* unsupported (110) nanosheet comprising 8 cationic layers of m-HfO2 (P21/c), under -3% biaxial strain, clean surfaces: HSE06 on r2SCAN+rVV10 geometries (remark: not checked against measurements) surface energy (mean of both faces, relative to the equally strained crystal) 1.7 J m-2, energy relative to the unstrained bulk monoclinic (P21/c) phase 547.6 meV per cation, E_bulk(parent crystal, same strain) − E_bulk(monoclinic P21/c, unstrained) 87.5 meV per cation, vacuum-level difference ΔE_vac between the two sides (absolute value) 0.00 eV
* amorphous Si3N4 surface with 4.3 NH2 nm⁻² and 4.3 NH nm⁻², reaction [C2H3O2]* + Mo(MeCp)(CO)2(NO) → [C2H3O2]Mo(MeCp)(CO)(NO)* + CO (Mo(MeCp)(CO)2(NO) = dicarbonyl(methylcyclopentadienyl)(nitrosyl)molybdenum) at a full inhibitor layer of acetic acid (bound by AcOH + NH2* → C2H3O2* + NH3; 4.3 per nm²), less one molecule per cell,, in-plane cell area 1.16 nm²: rev-vdW-DF2//r2SCAN+rVV10 (remark: not checked against measurements; its edge-sharing tetrahedra may be unusually reactive; one patch of a glass that a learned potential made; the slab has a lower form) ΔETS (vs. separated reactants) 0.93 eV, Ea from the adsorbed state 1.65 eV, E(adsorbed products) − E(separated reactants) 0.60 eV, overall reaction energy, separated reactants to separated products 0.87 eV
* amorphous InGaZnO4 of low density (4.75 g/cm³), In atom (neighbours O at 2.06, 2.07, 2.08 and 2.10 Å; nearest metal Zn at 3.01 Å; 3.78 Å from the defect) at an O vacancy holding one H (charge 0; as H on metal; the missing O was bonded to 1 Ga and 3 Zn; nearest metals Ga at 1.6 Å, Zn at 1.8 Å, Zn at 2.2 Å, Zn at 3.7 Å and Zn at 3.8 Å): LAK on r2SCAN geometries (remark: not checked against measurements; a learned potential made the glass; the isotropic part lacks core polarization; this form is never the stable one in HSE06) isotropic hyperfine constant A_iso of ¹¹⁵In 175 MHz, principal hyperfine parameter Aii of ¹¹⁵In (smallest in magnitude) 171 MHz, middle eigenvalue of the In-115 hyperfine matrix (ordered by magnitude) 171 MHz, principal ¹¹⁵In hyperfine coupling constant of greatest magnitude 183 MHz
* isolated slab with 8 metal-atom layers built from bulk antipolar Pbca Hf0.5Zr0.5O2 in the (100) orientation, indexing cell: 10.0 × 5.2 × 5.1 Å, cation order: alternating Hf/Zr planes, adsorbates: none: r2SCAN+rVV10 (remark: this method missed its lab check) percent change in the distance between cation planes 1 and 2 with respect to the bulk (counting inward from each surface and averaging the two) -2.1 %, percent change in the distance between cation planes 2 and 3 with respect to the bulk (counting inward from each surface and averaging the two) 0.2 %, percent change in the distance between cation planes 3 and 4 with respect to the bulk (counting inward from each surface and averaging the two) -0.1 %, percent change in the distance between cation planes 4 and 5 with respect to the bulk (counting inward from each surface and averaging the two) 0.0 %
* loss of one Cl ligand (Al(Me-amd)Cl2* → Al(Me-amd)Cl* + Cl*) on the Al/Co-terminated CoAl(110) slab, Me-amd: N,N'-dimethylacetamidinate: harmonic transition-state theory on rev-vdW-DF2 (remark: this method missed its lab check on barriers; close to its periodic image, so may depend on the cell's size) 200 °C forward rate constant, log10(k/s⁻¹) 10.3, 300 °C forward rate constant, log10(k/s⁻¹) 10.7, 400 °C forward rate constant, log10(k/s⁻¹) 11.0, log₁₀(k_−1/s⁻¹), reverse step, per site with θ = 1 for each reacting adsorbate, T = 300 °C 7.0, log10 γ at 300 °C, γ = reaction probability per gas-surface collision 0.0
* the gas-phase ion-pair formation e⁻ + ZnHBr → ZnH⁺ + Br⁻ + e⁻: CCSD(T)//ωB97X-D3(BJ) (remark: not checked against measurements) reaction threshold energy from thermochemistry at 0 K 8.69 eV
* the reaction CH3CC* → CH2CC* + H* on Mo/N-terminated β-Mo2N(001): harmonic transition-state theory on optB88-vdW//rev-vdW-DF2 (remark: the same calculation in rev-vdW-DF2 missed its lab check on barriers) 200 °C forward rate constant, log10(k/s⁻¹) 8.6, 300 °C forward rate constant, log10(k/s⁻¹) 9.2, 400 °C forward rate constant, log10(k/s⁻¹) 9.6
* gas-phase dissociative electron attachment e⁻ + GeMe3Cl → GeMe3 + Cl⁻: CCSD(T)//ωB97X-D3(BJ) (remark: not checked against measurements) reaction threshold energy from thermochemistry at 0 K 0.98 eV
* elementary step cyclo[C(CH2CH3)(SiH)CHCHCHCH]* → C5H4Et* + SiH* on the silicon-terminated NiSi2(111) surface: optB88-vdW//rev-vdW-DF2 (remark: the same calculation in rev-vdW-DF2 missed its lab check; no saddle, as the path falls straight to the products) peak energy of the proposed reaction pathway with respect to the adsorbed reactant 0.44 eV
* amorphous SiO2 surface with Si-CH3 species at an areal density of 4.1 nm⁻², C atom (in CHF2; bonded to H and 2 F, and to C of the surface) of reacted CF2 (turned into CHF2 (with H from the slab, on C)), adsorption density 0.69 nm⁻²: PBEsol ΔSCF on r2SCAN+rVV10 geometries (remark: its lab check passed, but had no case like this; one small patch, and a learned potential made the glass; other products may be lower) EB(C 1s) (adsorbate-free surface E_vac = 0, calibrated to one experimental line) 294.44 eV
* the gas-phase dissociative electron attachment e⁻ + GeHMe3 → GeMe3 + H⁻: r2SCAN-D4//ωB97X-D3(BJ) (remark: not checked against measurements) reaction threshold energy from thermochemistry at 0 K 2.83 eV
* amorphous indium zinc oxide with an atomic In:Zn ratio of 2:1, O atom (bonded to 4 In; 3.80 Å from the defect) at interstitial H (charge -1; as a hydroxyl; nearest metals In at 2.5 Å, In at 2.8 Å, In at 2.8 Å, In at 3.1 Å and In at 3.4 Å): r²SCAN (remark: not checked against measurements; a learned potential made the glass; metals trap two of the electrons, and in HSE06 such forms are almost never as stable as charge +1; includes a lasting rearrangement of the glass; without the cell's charged background, about 0.2 eV higher per unit of positive charge; with the core hole its sign may differ) O 1s BE shift (initial state only) vs. mean O BE of the defect-free film 0.03 eV, initial-state ΔBE(O 1s) vs. the same atom without the defect -0.03 eV
* BaPtP in #198, r²SCAN geometry: LAK + Boltzmann transport with a constant mean free path (remark: the same calculation in r2SCAN missed its lab check; the mean Hall coefficient's sign depends on the scattering that is assumed) initial slope dρ_H/dB of the ordinary Hall resistivity at 295 K (negative if electron-like) 21.6 ×10⁻¹⁰ m³/C
* gas-phase reaction SF5 → SF4 + F: PBE0-D3(BJ) interatomic distance from sulfur to the fluorine atom of the leaving ligand in the reactant 1.605 Å, total Wiberg-Mayer bond order to the dissociating ligand 0.65, relaxed force constant of the dissociating bond 366 N/m, Σq_Bader over the atoms of the leaving ligand, reactant state -0.65 e, electronic dissociation energy to unrelaxed fragments 206 kJ mol⁻¹
* Mo3S3Br in R-3, r2SCAN structure: r2SCAN + SOC + Boltzmann transport with a constant relaxation time (remark: the same calculation in r2SCAN missed its lab check on Hall coefficients for a constant mean free path; a component's sign depends on the scattering that is assumed) ordinary Hall coefficient R0 at 295 K in a weak field parallel to a (negative for electron-like carriers) 6.00 ×10⁻¹⁰ m³/C, weak-field ordinary Hall constant at 295 K for a c-axis field (positive if hole-like) 6.10 ×10⁻¹⁰ m³/C, directional mean of the ordinary Hall coefficient for ωcτ ≪ 1 at 295 K (RH < 0 for electrons) 6.04 ×10⁻¹⁰ m³/C
* amorphous In-Ga-Zn oxide (In:Ga:Zn = 1:2:1), Ga atom (neighbours O at 1.84, 1.91, 1.91 and 1.92 Å; nearest metal In at 3.06 Å; 4.52 Å from the defect) at an O vacancy (charge +1; the missing O was bonded to 1 In, 1 Ga and 1 Zn; nearest metals In at 1.9 Å, Zn at 2.0 Å, Ga at 2.7 Å, Zn at 3.4 Å and Ga at 3.5 Å): r²SCAN (remark: a learned potential made the glass; it may ionize in a larger cell; this form is never the stable one in HSE06) s-orbital spin population in the atom's PAW sphere 0.004 electrons, p-orbital spin population in the atom's PAW sphere 0.001 electrons, d-projected spin population within the atomic PAW sphere 0.001 electrons